crystal & case & functional & remark & result \\
\hline
sapphire (Al2O3) & complex formed by an oxygen vacancy and magnesium at the aluminum position, charge 0, spin 1/2, about C1 symmetry, nucleus: O with 4 Al at 1.88 to 1.96 Å, 4.2 Å from the atom with the most spin & HSE06 & - & smallest-magnitude principal value of the ¹⁷O hyperfine tensor -23.1 MHz; intermediate-magnitude principal value of the ¹⁷O hyperfine tensor -23.1 MHz; ¹⁷O principal hyperfine coupling constant (largest in magnitude) -37.7 MHz; core contribution to the ¹⁷O Fermi contact term 3.36 MHz \\
the gas-phase reaction Al(CH3)3 + cyclo[NHSiH2NHSiH2] → Al(cyclo[NSiH2NHSiH2])(CH3)2 + CH4 & second reactant: a molecular model of a silazane ring of two Si; surface modeled: silicon nitride & ωB97X-D3(BJ) & - & new Al–N bond length in the first product 1.78 angstrom; Al-N Mayer BO (bond formed, product 1) 1.10; first product's Hirshfeld charge on aluminum 0.61 e; interatomic distance R(H-C) of the newly created bond in the second product 1.10 angstrom; H–C Mayer bond order in the second product (new bond) 1.00 \\
adsorbed Mo(HI)(NH)I3 on β-phase Mo2N(001) with a mixed Mo–N termination & - & rev-vdW-DF2 & the program warned about an electronic state; some starts fell apart, so it may be short-lived & N–H bond length in the adsorbate 1.03 angstrom \\
amorphous TiO2 with 4.1 OH per nm² & reaction O-[C6H11]* + MoO2Cl2 → O-MoOCl2(O[C6H11])* at a full inhibitor layer of 3-hexyne (bound by hexyne + H* → C6H11*; 2.7 per nm²), less one molecule per cell,, 1.46 nm² cell, gas at 10 Pa & transition-state theory on r2SCAN+rVV10 & not checked against measurements; one patch of a glass that a learned potential made; with estimated vibrations & log10 of the prefactor of the reaction from the adsorbed state in s⁻¹ at 400 °C 13.2; log10 of the surface reaction rate constant relative to the adsorbed state, k in s⁻¹, T = 400 °C 0.9 \\
(Mg, Sn)-codoped w-AlN with Mg on 16.7% and Sn on 16.7% of cation sites & stress-free, one quasi-random Al32Mg8Sn8N48 cell, single domain & HSE06 & not checked against measurements & e33 piezoelectric coefficient 1.53 C m⁻²; e31 piezoelectric coefficient -0.63 C m⁻²; e15 piezoelectric coefficient -0.37 C m⁻²; effective thin-film piezoelectric coefficient e31,f -1.12 C m⁻² \\
regular Hf-O bond near the interface of orthorhombic Hf0.5Zr0.5O2(100) on amorphous SiO2 & 0.2 Å into the orthorhombic Hf0.5Zr0.5O2 from interface 1, total charge 0, reaction: among the atoms of Hf-O + H2O, a step that breaks Hf-O, O-Si and O-H and forms O-H & r2SCAN+rVV10 & one path at one site in one model; a more direct path may be much lower; not checked against measurements & energy of the transition state with respect to the neutral site plus free H2O -0.28 eV \\
polar orthorhombic Hf0.5Zr0.5O2 (space group 29) with a cation-site Ce fraction of 6.25% & stress-free, one quasi-random Hf15Zr15Ce2O64 cell & PBEsol & not checked against measurements & Hill bulk modulus, B_H 212 GPa; VRH shear modulus 103 GPa \\
polar orthorhombic (Pca21) HfO2 with Ca on 6.25% of the cation sites and compensating vacancies on 3.12% of the O sites & (111) film at 0% biaxial strain, one quasi-random Hf30Ca2O62 cell, single domain, axis 1 the long one and 3 along the polarization as counted from fluorite & LDA & not checked against measurements & elastic constant C44 87 GPa; elastic constant C55 84 GPa; elastic constant C66 117 GPa \\
clean Si(111)-2×2 with adatoms & reaction SiH3CH3(g) → SiH3* + CH3* (dissociative adsorption; SiH3 goes to the Si rest atom and CH3 to the Si adatom) at an adatom and the nearest rest atom (bare Si and bare Si), 1.54 nm² cell & r2SCAN+rVV10 & - & length of the new Si-Si bond in the product 2.35 Å; C–Si interatomic distance for the new bond in the product structure 1.87 angstrom \\
C2 adsorbed on CoSi(100) exposing both Co and Si atoms & - & optB88-vdW//rev-vdW-DF2 & the same calculation in rev-vdW-DF2 missed its lab check & formation energy referenced to gas-phase CH4 and H2 4.00 eV \\
O vacancy that has trapped two H in amorphous In–Ga–Zn oxide of composition In:Ga:Zn = 1:3:2 & - & HSE06 & a learned potential made the glass; not checked against measurements & standard deviation over sites of the reaction energy per H for filling the vacancy from H2 gas, charge state 0 empty and 0 filled, Fermi level at the CBM 0.08 eV; standard deviation over sites of the reaction energy per H for filling the vacancy from H2 gas, charge state +2 empty and 0 filled, Fermi level at the CBM 0.31 eV \\
gas-phase reaction [Y(SiH3)3]2 → 2 Y(SiH3)3 & - & a collision-limit estimate on ωB97M(2)//PBE0-D3(BJ) & not checked against measurements & upper limit of log10 k∞ (k∞ in s⁻¹) at 200 °C -17.1; upper limit of log10 k∞ (k∞ in s⁻¹) at 300 °C -10.1; upper limit of log10 k∞ (k∞ in s⁻¹) at 400 °C -5.3 \\
one nitrogen atom introduced into the amorphous TiSi structure & in one cell, at the most stable site, with nearby atoms Si 1.85, Ti 2.08, Ti 2.09, Ti 2.10, Ti 2.14, Ti 2.16 Å away, without zero-point energy & RPBE on rescaled r2SCAN geometries & not checked against measurements; a learned potential made the glass & solution energy E_sol at the lowest-energy site (per atom, referenced to N2 gas) -1.76 eV \\
a-HfO2 with OH coverage of 6.7 nm⁻² & surface Hf atom (bonded to 6 O, and to Cl of the adsorbate; 3.2 Å below the adsorbate-free surface's top heavy atom) beside reacted SiCl4 (split into Cl3Si (on O) and Cl (on Hf)), coverage 0.84 per nm² & HSE06 ΔSCF on r2SCAN+rVV10 geometries & its lab check passed, but had no case like this; one small patch, and a learned potential made the glass; other products may be lower; less sure for a transition metal in a compound & binding energy offset of the hafnium 4f7/2 photoemission peak from the substrate's own peak 0.35 eV \\
AlCp adsorbed on Al/Rh-terminated RhAl(110) & - & rev-vdW-DF2 & this method missed its lab check & formation energy (against AlCp(g)) -3.10 eV; energy of formation from Al(s), CH4(g) and H2(g) 3.62 eV \\
reaction MoOCl4(g) + 5 SiH3Cl(g) → MoSi2(s) + 2 SiCl2(g) + SiO(g) + 5 H2(g) + 5 HCl(g) & - & ωB97M(2) with measured sublimation enthalpies and rev-vdW-DF2's formation energy of the solid & the same calculation in ωB97M-V missed its lab check & enthalpy change of the reaction at 298 K 2.68 eV \\
unpassivated Co(0001) surface & reaction aniline → NHPh* + H* (dissociative adsorption), 0.84 nm² cell & r2SCAN+rVV10 & - & TS bond length of the H–N bond that is cleaved 1.51 angstrom; lower limit of the transition-state imaginary frequency 1161 cm-1 \\
F_O in a-InGaZnO4 (cooling rate 3 K/ps) & at an O site originally bonded to Ga at 1.85 Å, Zn at 2.03 Å, Zn at 2.07 Å, Zn at 2.09 Å & r2SCAN & a learned potential made the glass; not checked against measurements; one site in one model & reaction energy E_r for occupying the vacant O site from ½F2 (charge state going from 0 to +1, electron chemical potential at the CBM, negative if downhill) -5.06 eV; reaction energy E_r for occupying the vacant O site from ½F2 (charge state going from +2 to +1, electron chemical potential at the CBM, negative if downhill) -4.38 eV \\
AlN(10-10), with one OH on each top Al and one H on each top N & etch step *Al + *OH + HBr(g) → *Al-Br + H2O(g) (HBr turning OH into H2O), 0.93 nm² cell & HSE06-D3(BJ)//r2SCAN+rVV10 & not checked against measurements; the surface is metastable, as it has a lower form & ΣE(isolated products) − ΣE(isolated reactants) -0.36 eV; ΔE_rxn from isolated reactants to adsorbed products (before desorption) -0.86 eV; desorption energy E_des of the volatile product 0.50 eV \\
amorphous ternary oxide containing indium and gallium in a mole ratio of 3 to 1 & O atom (neighbours Ga at 1.84 Å (which has 3 O), Ga at 1.91 Å (4 O), In at 2.27 Å (6 O); 2.16 Å from the defect) at an O vacancy (charge +1; the missing O was bonded to 1 In and 2 Ga; nearest metals Ga at 1.7 Å, Ga at 2.2 Å, In at 2.2 Å, In at 3.2 Å and Ga at 3.2 Å) & LAK on r2SCAN geometries & a learned potential made the glass; this form is never the stable one in HSE06 & integrated s spin density within the atom's PAW sphere 0.006 electrons; spin-up minus spin-down p occupancy of the atom's PAW sphere 0.068 electrons \\
organosilicate glass (SiCOH) with CH3/Si = 2/3 (Si27C18O45H54 model) & reaction Si-CH3 + H2 → Si-H + CH4 of one molecule with one Si-CH3 bond, mean over 3 typical bonds & PBE0-D3(BJ) on r2SCAN+rVV10 geometries & the same calculation in r2SCAN+rVV10 missed its lab check on reaction energies; the glass is a bond-switching model & net reaction energy (zero at infinitely separated molecule and glass, byproduct evolved as free gas, exothermic negative) -0.06 eV \\
gaseous SiH(OH) & name: hydrido(hydroxo)silicon & CCSD(T)//ωB97X-D3(BJ) & not checked against measurements & IP_vert 9.13 eV; ionization energy (adiabatic) 8.77 eV; EA_v 0.17 eV; adiabatic electron affinity 0.31 eV; anion vertical detachment energy 0.38 eV \\
individual Zr atom on the (110) surface of Mo & - & r2SCAN+rVV10 & this method missed its lab check on barriers & lowest hopping diffusion barrier 0.307 eV \\
H-covered 4H-SiC(0001) with bilayer steps, apart from the reacting sites & reaction SiH2(g) + CH3* → CH2(SiH3)* (insertion in a surface bond) at a surface C atom at a step's edge, a neighbouring C bears H, 2.62 nm² cell & ωB97M-V//r2SCAN+rVV10 & not checked against measurements; a structure isn't fully relaxed & E_TS − E(separated reactants) 0.75 eV \\